Pt3TiO8 (#2); r²SCAN+U; ΔHf: -1.30 eV/atom
dinickel diphosphate (#43); r²SCAN+U; ΔHf: -2.07 eV/atom
Co5Si9P (P-1); r²SCAN; ΔHf: -0.40 eV/atom
CrFeB8 (P21212); r²SCAN; ΔHf: -0.18 eV/atom
La2Nb3O9 (#74); GGA-PBEsol; ΔHf: -2.97 eV/atom
TiNbS3 (#148); r²SCAN; ΔHf: -1.39 eV/atom
MgAl2 (#194); r²SCAN; ΔHf: -0.01 eV/atom
TiW2O8 (#8); r²SCAN+U; ΔHf: -2.44 eV/atom